Computed values

Formula; Symmetry; System; Theory; Remark; Result
the gas-phase reaction AlMe2(OiPr) + HF → AlMe2F + iPrOH; -; -; CCSD(T)//PBE0-D3(BJ); "not checked against measurements; the reactants first form a complex; the barrier from the reactants' complex may be much higher"; enthalpy of activation at 298 K (one step, relative to separated reactants) -37.3 kJ mol⁻¹
amorphous InGaZnO4 with 6.9 OH per nm²; -; "O atom (in ClMoO2; bonded to Mo; accepting an H bond from O; one of 2 alike) of reacted MoO2Cl2 (split into ClMoO2 (on O) and Cl (on Ga)), coverage 0.86 per nm²"; r2SCAN ΔSCF on r2SCAN+rVV10 geometries; "not checked against measurements; one small patch, and a learned potential made the glass; the surface is metastable, as it has a lower form; other products may be lower"; "O 1s core-electron binding energy shift (ΔCEBE) relative to O bound to Mo in an isolated MoO₂Cl₂ molecule -2.37 eV; initial-state part of BE(O 1s) − BE(1s of Mo-bonded O in MoO₂Cl₂ gas) -1.10 eV; final-state term of ΔBE(O 1s) vs. gas-phase MoO₂Cl₂ (reference O bonded to Mo) -1.27 eV"
Mo(CH₂CCH₂)(ads) → Mo(ads) + CH₂CCH₂(ads) on Mo(111); -; -; RPBE//rev-vdW-DF2; this method puts whole depositions too far uphill; energy of reaction with all species adsorbed separately 0.24 eV
a Ti vacancy in a stack of monoclinic HfO2(001) between Ti3AlC(001) electrodes; -; 4.1 Å inside the electrode from interface 1, at a site bonded to 4 Al + 2 C, 7.5×10¹³ per cm²; PBEsol; "one site in one model; the oxide holds a little charge at the Fermi level; only its sign was checked against measurements"; electron barrier shift (positive for an increase in effective work function) 0.01 eV
H₂O₂ on amorphous Si₃N₄ bearing NH₂ and NH at 4.3 and 4.3 per nm², respectively; -; coverage 0.86 per nm², intact; r2SCAN+rVV10; "one small patch, and a learned potential made the glass; the surface is metastable, as it has a lower form"; "deformation energy of the surface 0.12 eV; distortion energy of the adsorbate, E_dist,ads 0.16 eV; adsorbate-slab interaction energy, excluding deformation energies -1.32 eV; nonlocal dispersion component of E_ads -0.20 eV; change in vibrational zero-point energy (ZPE) due to adsorption 0.07 eV; harmonic wavenumber of the highest-frequency adsorbate mode 3343 1/cm"
CH3C(O)2CHC(CH3)O adsorbed on Rh(111); -; -; r2SCAN+rVV10//rev-vdW-DF2; "the same calculation in rev-vdW-DF2 missed its lab check; the slab's lower magnetic state isn't used"; formation energy E_f with respect to gaseous CH₄, H₂O and H₂ 5.57 eV
Si2N2O; Cmc21; Fe on Si's site, charge 0, spin 2, about C1 symmetry, nucleus: Si with 1 O at 1.61 Å and 3 N at 1.72 to 1.73 Å, 3.01 Å from the atom with the most spin; DD-PBE0 on HSE06 geometries; -; spin density integrated over the atom's Voronoi cell 0.011 electrons
reaction TiCpCl3* → TiCl3* + (Cp)* on Al-terminated Al3Ti(110); -; -; rev-vdW-DF2; "this method missed its lab check; only an estimate, as no saddle converged"; "activation barrier relative to the adsorbed reactant 0.60 eV; transition-state level on the energy profile, with the gas-phase reactant as zero -0.33 eV"